Computed values

La2NiPd3Sb4 (P-4m2, No. 115) was studied in r2SCAN meta-GGA, where its imaginary dielectric function ε_2 (interband only) at 3 eV equals 11 and its imaginary dielectric function ε_2 (interband only) at 5 eV equals 8.9.
Y3Ga4Al4 (Immm, No. 71) was studied in r2SCAN meta-GGA, where its imaginary dielectric function ε_2 (interband only) at 0.5 eV equals 94, its imaginary dielectric function ε_2 (interband only) at 0.75 eV equals 62, its imaginary dielectric function ε_2 (interband only) at 1 eV equals 42, its imaginary dielectric function ε_2 (interband only) at 1.25 eV equals 26, its imaginary dielectric function ε_2 (interband only) at 1.5 eV equals 26 and its imaginary dielectric function ε_2 (interband only) at 2 eV equals 26.
Ca6Pd5Ag (Cmmm, No. 65) was studied in r2SCAN meta-GGA, where its imaginary dielectric function ε_2 (interband only) at 0.5 eV equals 20, its imaginary dielectric function ε_2 (interband only) at 0.75 eV equals 36, its imaginary dielectric function ε_2 (interband only) at 1 eV equals 65, its imaginary dielectric function ε_2 (interband only) at 1.25 eV equals 42, its imaginary dielectric function ε_2 (interband only) at 1.5 eV equals 18 and its imaginary dielectric function ε_2 (interband only) at 2 eV equals 6.3.
Within r2SCAN meta-GGA, LiCoGe (P4/nmm, No. 129) is found to have an imaginary dielectric function ε_2 (interband only) at 0.5 eV of 10, an imaginary dielectric function ε_2 (interband only) at 0.75 eV of 18, an imaginary dielectric function ε_2 (interband only) at 1 eV of 19, an imaginary dielectric function ε_2 (interband only) at 1.25 eV of 19, an imaginary dielectric function ε_2 (interband only) at 1.5 eV of 31 and an imaginary dielectric function ε_2 (interband only) at 2 eV of 18.
Mg4TaPd5 (P4/mmm) was studied in r2SCAN meta-GGA, where its imaginary dielectric function ε_2 (interband only) at 0.5 eV equals 80, its imaginary dielectric function ε_2 (interband only) at 0.75 eV equals 54, its imaginary dielectric function ε_2 (interband only) at 1 eV equals 40, its imaginary dielectric function ε_2 (interband only) at 1.25 eV equals 23, its imaginary dielectric function ε_2 (interband only) at 1.5 eV equals 16 and its imaginary dielectric function ε_2 (interband only) at 2 eV equals 15.
Ba2Pd6BiSb (C2/m, No. 12) was studied in r²SCAN+rVV10, where its imaginary dielectric function ε_2 (interband only) at 3 eV equals 9.5 and its imaginary dielectric function ε_2 (interband only) at 5 eV equals 4.5.
Ca2Rh3CuGe4 (P-4m2, No. 115) was studied in r2SCAN meta-GGA, where its imaginary dielectric function ε_2 (interband only) at 3 eV equals 6.5 and its imaginary dielectric function ε_2 (interband only) at 5 eV equals 6.5.
Within r2SCAN meta-GGA, Sc4RuZnGa2 (R-3m, No. 166) is found to have an imaginary dielectric function ε_2 (interband only) at 0.5 eV of 68, an imaginary dielectric function ε_2 (interband only) at 0.75 eV of 43, an imaginary dielectric function ε_2 (interband only) at 1 eV of 28, an imaginary dielectric function ε_2 (interband only) at 1.25 eV of 24, an imaginary dielectric function ε_2 (interband only) at 1.5 eV of 21 and an imaginary dielectric function ε_2 (interband only) at 2 eV of 17.
Ni3Cu (P63/mmc) was studied in r2SCAN meta-GGA, where its imaginary dielectric function ε_2 (interband only) at 0.5 eV equals 107, its imaginary dielectric function ε_2 (interband only) at 0.75 eV equals 61, its imaginary dielectric function ε_2 (interband only) at 1 eV equals 37, its imaginary dielectric function ε_2 (interband only) at 1.25 eV equals 32, its imaginary dielectric function ε_2 (interband only) at 1.5 eV equals 25 and its imaginary dielectric function ε_2 (interband only) at 2 eV equals 19.
SnBiP (C2/m) was studied in r²SCAN+rVV10, where its imaginary dielectric function ε_2 (interband only) at 0.5 eV equals 63, its imaginary dielectric function ε_2 (interband only) at 0.75 eV equals 44, its imaginary dielectric function ε_2 (interband only) at 1 eV equals 41, its imaginary dielectric function ε_2 (interband only) at 1.25 eV equals 37, its imaginary dielectric function ε_2 (interband only) at 1.5 eV equals 33 and its imaginary dielectric function ε_2 (interband only) at 2 eV equals 22.
Sr2MgGa3Ge4 (P-4m2) was studied in r2SCAN meta-GGA, where its imaginary dielectric function ε_2 (interband only) at 3 eV equals 20 and its imaginary dielectric function ε_2 (interband only) at 5 eV equals 6.6.
Within r2SCAN meta-GGA, Sc2ZrNi3 (Cmmm) is found to have an imaginary dielectric function ε_2 (interband only) at 0.5 eV of 48, an imaginary dielectric function ε_2 (interband only) at 0.75 eV of 22, an imaginary dielectric function ε_2 (interband only) at 1 eV of 21, an imaginary dielectric function ε_2 (interband only) at 1.25 eV of 14, an imaginary dielectric function ε_2 (interband only) at 1.5 eV of 8.8 and an imaginary dielectric function ε_2 (interband only) at 2 eV of 9.6.